{"compound": "bare (0001)-oriented ruthenium surface", "system": "C atom (in C8H20N2Si; bonded to 3 H and C; C-C 1.52 Å; one of 3 alike) of reacted SiH2(NHtBu)2 (split into C8H21N2Si (on Ru) and H (on Ru)), coverage 0.63 per nm²", "method": "RPBE ΔSCF on r²SCAN+rVV10 geometries", "remark": "its lab check passed, but had no case like this; other products may be lower", "C 1s XPS peak position on a Fermi-referenced binding-energy scale calibrated with one measured line [eV]": 284.45}
{"compound": "gas-phase protolytic ligand exchange between AlCl3 and (CH3)2NNH2 forming Al(CH3N(CH3)NH)Cl2 and HCl", "method": "ωB97X-D3(BJ)", "reacting Al-Cl bond length in reactant 1 [Å]": 2.07, "Al-Cl Mayer BO (reacting bond, reactant 1)": 1.27, "Hirshfeld charge q_Al in reactant 1 [e]": 0.54, "reacting H-N bond distance in reactant 2 [Å]": 1.01, "H-N Mayer BO (reacting bond, reactant 2)": 0.99}